r²SCAN predicts that La4RuPd2 [C2/m] has a mean Bader basin volume (La) of 26.8 Å³, a mean Bader basin volume (Ru) of 29.3 Å³ and a mean Bader basin volume (Pd) of 30.6 Å³.

r²SCAN+U gives orthorhombic NaCu3F6 (sodium copper fluoride) [Cmmm] a mean Bader basin volume (Na) of 8.7 Å³, a mean Bader basin volume (Cu) of 11.0 Å³ and a mean Bader basin volume (F) of 13.6 Å³.

r²SCAN gives tetragonal Pr-Fe-Pb compound Pr6Fe13Pb [I4/mcm] a mean Bader basin volume (Pr) of 25.9 Å³, a mean Bader basin volume (Fe) of 15.3 Å³ and a mean Bader basin volume (Pb) of 43.6 Å³.

r²SCAN+rVV10 predicts that triclinic C11H10Cl2N2NiO [P-1] has a mean Bader basin volume (N) of 12.8 Å³, a mean Bader basin volume (H) of 6.1 Å³, a mean Bader basin volume (Ni) of 11.2 Å³, a mean Bader basin volume (C) of 10.4 Å³, a mean Bader basin volume (O) of 14.8 Å³ and a mean Bader basin volume (Cl) of 29.9 Å³.

r²SCAN gives HfTi3Al2 [P-3m1] a mean Bader basin volume (Hf) of 18.8 Å³, a mean Bader basin volume (Ti) of 13.6 Å³ and a mean Bader basin volume (Al) of 22.0 Å³.

r²SCAN gives rhombohedral Y-Ni-Ru compound Y2Ni3Ru [R-3m] a mean Bader basin volume (Y) of 14.4 Å³, a mean Bader basin volume (Ni) of 15.1 Å³ and a mean Bader basin volume (Ru) of 20.0 Å³.

r²SCAN gives HfAs2 [P4/nmm] a mean Bader basin volume (Hf) of 13.5 Å³ and a mean Bader basin volume (As) of 21.5 Å³.

r²SCAN predicts that orthorhombic Sr-Ni-Cu compound SrNiCu3 [Cmcm] has a mean Bader basin volume (Sr) of 17.6 Å³, a mean Bader basin volume (Ni) of 14.7 Å³ and a mean Bader basin volume (Cu) of 16.0 Å³.

r²SCAN gives hexagonal Eu-Pd-Al compound EuPd3Al2 [P6/mmm] a mean Bader basin volume (Eu) of 20.0 Å³, a mean Bader basin volume (Pd) of 23.9 Å³ and a mean Bader basin volume (Al) of 8.4 Å³.

r²SCAN+U predicts that monoclinic Sr2FeO4 (strontium iron oxide) [P21/c] has a mean Bader basin volume (Sr) of 16.7 Å³, a mean Bader basin volume (Fe) of 8.9 Å³ and a mean Bader basin volume (O) of 15.6 Å³.

r²SCAN predicts that orthorhombic Ba-Ag-Al compound Ba3AgAl4 [Pmmn] has a mean Bader basin volume (Ba) of 32.0 Å³, a mean Bader basin volume (Ag) of 30.5 Å³ and a mean Bader basin volume (Al) of 32.4 Å³.

r²SCAN+rVV10 gives monoclinic Ca-Sc-Zr-Bi compound Ca2ScZrBi4 [P2/m] a mean Bader basin volume (Ca) of 15.2 Å³, a mean Bader basin volume (Sc) of 12.9 Å³, a mean Bader basin volume (Zr) of 17.2 Å³ and a mean Bader basin volume (Bi) of 44.5 Å³.